DFT results

D03 Fe3Al was studied in DFT (PBEsol), where its cell volume per atom equals 11 Å³ per atom.
cubic perovskite CsCdF3 (space group Pm-3m) (+1.2% axial strain in the [001] direction) was studied in DFT (r2SCAN), where its ρ_calc equals 5.521 g/cm³, its mean nearest-neighbour (NN) spacing equals 2.429 Å, its shortest Cd–neighbor distance in the first coordination shell equals 2.237 Å, its distance from cadmium to the furthest atom in its first coordination sphere equals 2.271 Å and its average transverse strain equals -0.288 %. As measured, unstrained CsCdF3 (perovskite (cubic), Pm-3m) has a density of 5.639 g/cm³ (298 K, X-ray).
Within DFT (PBEsol), ZrN (space group P63/mmc) is found to have a lowest zone-centre optic mode frequency (negative when imaginary) of 177.5 1/cm.
Within SevenNet-0 (machine-learned potential), Pb2TiSnO6 (space group Pmm2) (+1% (001) biaxial strain) is found to have a strain energy per atom of 1.525 meV atom⁻¹ and a direction-averaged in-plane stress σip (positive for tension) of 1.839 GPa.